## wurtzite GaAs(10-10) surface, 6.9 Å slab
DFT (PBEsol) results
ionization potential: 5.01 eV
experiment: GaAs (F-43m): ionisation energy 5.47 eV (vacuum-cleaved surface)

## orthorhombic VOCl (space group Pmmn, no. 59)
r2SCAN meta-GGA results
net magnetic moment μ: 0.67 μB per atom